Computed values

* monoclinic HfO2 (P21/c), interstitial H next to interstitial N, charge +1, spin 1/2, about C1 symmetry, nucleus: O with 3 Hf at 2.05 to 2.16 Å, 2.4 Å from the atom with the most spin: PBEsol on HSE06 geometries (remark: this charge is never the stable one) isotropic hyperfine parameter a for ¹⁷O -16.4 MHz, A_dip(¹⁷O) (A∥ = A_iso + 2A_dip) -19.0 MHz, ¹⁷O quadrupole coupling constant 0.65 MHz, net spin within the atom's Voronoi cell 0.117 electrons
* α-quartz SiO₂, As on the Si site complexed with As on the Si site, charge +1, spin 1/2, about C1 symmetry, nucleus: O with 1 Si at 1.64 Å and 1 As at 1.72 Å, 1.72 Å from the atom with the most spin: HSE06 hybrid DFT (remark: this charge is never the stable one) isotropic hyperfine parameter a for ¹⁷O -79.9 MHz, A_dip(¹⁷O) (A∥ = A_iso + 2A_dip) -8.31 MHz, ¹⁷O quadrupole coupling constant -8.23 MHz, electric field gradient asymmetry parameter 0.25, net spin within the atom's Voronoi cell 0.049 electrons, site-projected net spin of s character (PAW sphere) 0.009 electrons
* β-Ga₂O₃, interstitial N atom, charge +1, spin 1, about Cs symmetry, nucleus: O with 1 N at 1.22 Å and 1 Ga at 2.01 Å, 1.22 Å from the atom with the most spin: HSE06 hybrid DFT isotropic hyperfine parameter a for ¹⁷O -31.8 MHz, A_dip(¹⁷O) (A∥ = A_iso + 2A_dip) 29.9 MHz, ¹⁷O quadrupole coupling constant -6.23 MHz, electric field gradient asymmetry parameter 0.20, net spin within the atom's Voronoi cell 0.635 electrons, site-projected net spin of s character (PAW sphere) 0.011 electrons
* rutile TiO2 (P42/mnm), vacancy of O, charge 0, spin 1, about C1 symmetry, nucleus: O with 3 Ti at 1.87 to 2.03 Å, 2.03 Å from the atom with the most spin, the lower in isotropic coupling's size of 2 such: PBEsol on HSE06 geometries isotropic hyperfine parameter a for ¹⁷O 1.84 MHz, A_dip(¹⁷O) (A∥ = A_iso + 2A_dip) -0.82 MHz, net spin within the atom's Voronoi cell 0.009 electrons
* wurtzite ZnO (P63mc), N on O's site next to a vacancy of O, charge 0, spin 1/2, about Cs symmetry, nucleus: O with 4 Zn at 1.95 to 1.99 Å, 1.95 Å from the atom with the most spin, mean of 2 alike: r2SCAN on HSE06 geometries (remark: this charge is never the stable one; in a test radical the isotropic part was over 25% off the all-electron value) isotropic hyperfine parameter a for ¹⁷O -22.8 MHz, A_dip(¹⁷O) (A∥ = A_iso + 2A_dip) -4.38 MHz
* α-Al₂O₃, Ge on the Al site complexed with a vacancy on the O sublattice, charge -2, spin 1/2, about C1 symmetry, nucleus: O with 3 Al at 1.76 to 1.83 Å, 2.64 Å from the atom with the most spin: DD-PBE0 on HSE06 geometries isotropic hyperfine parameter a for ¹⁷O -56.9 MHz, A_dip(¹⁷O) (A∥ = A_iso + 2A_dip) -7.94 MHz, ¹⁷O quadrupole coupling constant 2.88 MHz, net spin within the atom's Voronoi cell 0.063 electrons
* monoclinic ZrO2 (P21/c), Ti on Zr's site, charge +1, spin 1/2, about C1 symmetry, nucleus: O with 1 Ti at 2.07 Å and 2 Zr at 2.26 to 2.30 Å, with the most spin: HSE06 hybrid DFT (remark: a lower, rearranged state exists) isotropic hyperfine parameter a for ¹⁷O -48.0 MHz, A_dip(¹⁷O) (A∥ = A_iso + 2A_dip) -124 MHz, ¹⁷O quadrupole coupling constant -14.1 MHz, electric field gradient asymmetry parameter 0.26, net spin within the atom's Voronoi cell 0.846 electrons, site-projected net spin of s character (PAW sphere) 0.012 electrons
* InGaZnO₄ (P2/m), Al on the Ga site complexed with an interstitial F atom, Ga and Zn ordered in rows, charge +2, spin 3/2, about C1 symmetry, nucleus: O with 1 Ga at 1.85 Å and 1 Al at 1.96 Å, with the most spin: DD-PBE0 on HSE06 geometries isotropic hyperfine parameter a for ¹⁷O -16.2 MHz, A_dip(¹⁷O) (A∥ = A_iso + 2A_dip) -38.1 MHz, ¹⁷O quadrupole coupling constant -12.1 MHz, net spin within the atom's Voronoi cell 0.737 electrons
* HfSiO₄ (I4₁/amd), vacancy on the Si sublattice, charge +1, spin 3/2, about Cs symmetry, nucleus: O with 1 O at 1.31 Å and 2 Hf at 2.15 to 2.79 Å, 5.59 Å from the atom with the most spin: HSE06 hybrid DFT (remark: this charge is never the stable one; a lower, rearranged state exists; the state is in doubt; the ground state is unsure) isotropic hyperfine parameter a for ¹⁷O -13.6 MHz, A_dip(¹⁷O) (A∥ = A_iso + 2A_dip) -27.6 MHz, ¹⁷O quadrupole coupling constant -13.8 MHz, electric field gradient asymmetry parameter 0.78, net spin within the atom's Voronoi cell 0.464 electrons, site-projected net spin of s character (PAW sphere) 0.008 electrons